amorphous Ti0.62Ge0.33Zr0.05O2
functional: r2SCAN with HSE06's shift
remark: a learned potential made the glass
theoretical Tauc gap: 4.28 eV
refractive index at 633 nm: 2.104

amorphous Ga0.64In0.36O1.5
functional: r2SCAN+rVV10
remark: a learned potential made the glass
density: 5.868 g/cm³
Young's modulus: 116 GPa
mean coordination of the cations: 4.92
mean bond length: 1.993 Å
formation energy: -1.93 eV/atom

amorphous Mo22N10Ni5Zr63
functional: DFT (r2SCAN)
remark: a learned potential made the glass
density: 7.200 g/cm³
mean coordination: 11.9
mean bond length: 3.023 Å
formation energy: -0.248 eV/atom

amorphous Si61H22N17 at 2.310 g/cm³
functional: r2SCAN+rVV10
remark: a learned potential made the glass
Young's modulus: 104 GPa
mean coordination: 3.77
mean bond length: 2.125 Å
formation energy: -0.125 eV/atom
pressure: 2.3 GPa

amorphous Al0.54Hf0.46OxNy (N/(N+O) = 0.21)
functional: r2SCAN with HSE06's shift
remark: a learned potential made the glass
theoretical Tauc gap: 4.55 eV
refractive index at 633 nm: 2.030

amorphous Sb51Ge13Se36
functional: r2SCAN+rVV10
remark: a learned potential made the glass
density: 5.488 g/cm³
Young's modulus: 26.1 GPa
mean coordination: 2.86
mean bond length: 2.694 Å
formation energy: -0.0430 eV/atom

amorphous Si0.5Ca0.4P0.1O1.65
functional: r2SCAN with HSE06's shift
remark: a learned potential made the glass
theoretical Tauc gap: 6.62 eV
refractive index at 633 nm: 1.606

amorphous Ti0.23Ta0.22Te0.55O2.11
functional: r2SCAN with HSE06's shift
remark: a learned potential made the glass
theoretical Tauc gap: 3.62 eV
refractive index at 633 nm: 2.204

amorphous Ga30Si11Te59
functional: r2SCAN with HSE06's shift
remark: a learned potential made the glass; this method failed a lab check: Tauc gap, between like materials
theoretical Tauc gap: 1.15 eV

amorphous Hf60Ta40 oxide
functional: r2SCAN+rVV10
remark: a learned potential made the glass
density: 8.631 g/cm³
Young's modulus: 130 GPa
mean coordination of the cations: 6.14
mean bond length: 2.062 Å
formation energy: -3.43 eV/atom

amorphous Si0.59B0.41O1.795
functional: r2SCAN+rVV10
remark: a learned potential made the glass
density: 2.074 g/cm³
Young's modulus: 43.3 GPa
mean coordination of the cations: 3.58
mean bond length: 1.533 Å
formation energy: -2.80 eV/atom

amorphous C19H30O7Si44 (mass density 2.209 g cm⁻³)
functional: r2SCAN with HSE06's shift
remark: a learned potential made the glass; this method failed a lab check: refractive index
refractive index at 633 nm: 2.632

amorphous La0.92Hf0.08O1.54
functional: r2SCAN+rVV10
remark: a learned potential made the glass
density: 6.479 g/cm³
Young's modulus: 79.6 GPa
mean coordination of the cations: 6.35
mean bond length: 2.424 Å
formation energy: -3.67 eV/atom

amorphous As27Ge9Se35Si29
functional: DFT (r2SCAN)
remark: a learned potential made the glass
static dielectric constant: 10.1

amorphous As6Se57Si17Te20
functional: DFT (r2SCAN)
remark: a learned potential made the glass
static dielectric constant: 10.3

amorphous N17O9Si74 (mass density 2.383 g cm⁻³)
functional: DFT (r2SCAN)
remark: a learned potential made the glass
static dielectric constant: 13.7

amorphous Hf0.61Zr0.23Si0.16OxNy (N/(N+O) = 0.09)
functional: r2SCAN with HSE06's shift
remark: a learned potential made the glass
theoretical Tauc gap: 4.47 eV
refractive index at 633 nm: 2.101

amorphous As31Ge6Si6Se57
functional: r2SCAN with HSE06's shift
remark: a learned potential made the glass; this method failed a lab check: Tauc gap, between like materials
theoretical Tauc gap: 1.64 eV

amorphous Si18In14Te49Se19
functional: r2SCAN with HSE06's shift
remark: a learned potential made the glass
refractive index at 1550 nm: 3.043

amorphous Ge16Se74Sn10
functional: r2SCAN with HSE06's shift
remark: a learned potential made the glass
refractive index at 1550 nm: 2.535

amorphous Ga18Ge50Se32
functional: r2SCAN with HSE06's shift
remark: a learned potential made the glass
refractive index at 1550 nm: 4.005

amorphous As27Ge18S55
functional: hybrid DFT (HSE06)
remark: a learned potential made the glass
theoretical gap without tail states: 2.67 eV

amorphous B49N30O7Si14 (mass density 2.915 g cm⁻³)
functional: DFT (r2SCAN)
remark: a learned potential made the glass
static dielectric constant: 11.8

amorphous Al0.66Ta0.21Hf0.13O1.775
functional: r2SCAN+rVV10
remark: a learned potential made the glass
density: 5.651 g/cm³
Young's modulus: 153 GPa
mean coordination of the cations: 5.22
mean bond length: 1.908 Å
formation energy: -3.24 eV/atom

amorphous Zn77Ga16Si7 oxide
functional: r2SCAN+rVV10
remark: a learned potential made the glass
density: 5.227 g/cm³
Young's modulus: 92.9 GPa
mean coordination of the cations: 4.18
mean bond length: 1.943 Å
formation energy: -1.77 eV/atom

amorphous Al55La45 oxynitride with 23% N
functional: r2SCAN with HSE06's shift
remark: a learned potential made the glass
theoretical Tauc gap: 3.91 eV
refractive index at 633 nm: 2.023

amorphous Si38Ge30S32
functional: DFT (r2SCAN)
remark: a learned potential made the glass
static dielectric constant: 12.8

amorphous Al0.55Hf0.26Ti0.19O1.725
functional: r2SCAN+rVV10
remark: a learned potential made the glass
density: 5.273 g/cm³
Young's modulus: 143 GPa
mean coordination of the cations: 5.31
mean bond length: 1.935 Å
formation energy: -3.36 eV/atom

amorphous Si0.53Ca0.3Sr0.17O1.53
functional: r2SCAN+rVV10
remark: a learned potential made the glass
density: 3.076 g/cm³
Young's modulus: 70.2 GPa
mean coordination of the cations: 5.12
mean bond length: 2.117 Å
formation energy: -3.19 eV/atom

amorphous C70Si30 at 2.154 g/cm³
functional: r2SCAN+rVV10
remark: a learned potential made the glass
Young's modulus: 164 GPa
mean coordination: 3.34
mean bond length: 1.750 Å
formation energy: 0.497 eV/atom
pressure: -1.9 GPa

amorphous Si0.6La0.4O1.8
functional: DFT (r2SCAN)
remark: a learned potential made the glass
formation energy: -3.267 eV/atom

amorphous Hf0.49Ta0.23Mg0.17Al0.11O1.89
functional: r2SCAN with HSE06's shift
remark: a learned potential made the glass
theoretical Tauc gap: 5.14 eV
refractive index at 633 nm: 2.012